{"compound": "the gas-phase dissociative electron attachment e⁻ + 1-C4F8 → CF2CFCF2CF2⁻ + F", "system": "parent molecule: octafluoro-1-butene", "method": "ωB97M-V//ωB97X-D3(BJ)", "remark": "not checked against measurements", "thermochemical threshold at 0 K [eV]": 3.37}
{"compound": "gas-phase dissociative ionization e⁻ + Cu(nacnac)(PH3) → Cu(nacnac) + PH3⁺ + 2 e⁻", "system": "nacnac: N,N'-dimethyl-2,4-pentanediiminato", "method": "B2GP-PLYP-D3(BJ)//ωB97X-D3(BJ)", "remark": "not checked against measurements", "thermochemical threshold at 0 K [eV]": 10.90}
{"compound": "dissociative electron attachment to gas-phase CF3 yielding CF2⁻ + F", "method": "PBE0-D3(BJ)//ωB97X-D3(BJ)", "remark": "not checked against measurements", "thermochemical threshold at 0 K [eV]": 3.54}
{"compound": "gas-phase dissociative ionization e⁻ + Ni(OH)(Me-amd) → Ni(OH)⁺ + Me-amd + 2 e⁻", "system": "Me-amd: N,N'-dimethylacetamidinato", "method": "B2GP-PLYP-D3(BJ)//ωB97X-D3(BJ)", "remark": "not checked against measurements", "thermochemical threshold at 0 K [eV]": 12.26}
{"compound": "dissociative electron attachment to gas-phase IrH2F yielding H⁻ and IrHF", "method": "CCSD(T)//ωB97X-D3(BJ)", "remark": "not checked against measurements; a ground state's spin is unsure", "thermochemical threshold at 0 K [eV]": 2.48}
{"compound": "dissociative electron ionisation of isolated MgH(NH2) (products: MgH, NH2⁺, 2 e⁻)", "method": "CCSD(T)//ωB97X-D3(BJ)", "remark": "not checked against measurements", "thermochemical threshold at 0 K [eV]": 14.79}
{"compound": "gas-phase dissociative electron attachment e⁻ + WO2Me → W(O)Me + O⁻", "method": "r2SCAN-D4//ωB97X-D3(BJ)", "remark": "not checked against measurements", "thermochemical threshold at 0 K [eV]": 6.18}
{"compound": "dissociative electron ionisation of isolated SnF2(NH2) (products: SnF2, NH2⁺, 2 e⁻)", "method": "ωB97M-V//ωB97X-D3(BJ)", "remark": "not checked against measurements", "thermochemical threshold at 0 K [eV]": 12.13}